Calculated properties

[RPBE//rev-vdW-DF2] Cl-precovered Rh(111) (7.0 Cl per nm²) with adsorbed BH3, 1.01 nm² surface supercell (remark: the same calculation in rev-vdW-DF2 missed its lab check on clean surfaces): adsorption energy E_ads (negative = bound) = -0.71 eV, change in adsorbate binding energy from the clean surface (positive = weakened, negative = strengthened) = 1.33 eV
[RPBE//rev-vdW-DF2] PhEt adsorbed on Ru(0001), PhEt: ethylbenzene (remark: the same calculation in rev-vdW-DF2 missed its lab check): adsorption energy E_ads (negative = bound) = -0.52 eV, formation energy ΔE_f with respect to gaseous CH4 and H2 = 7.96 eV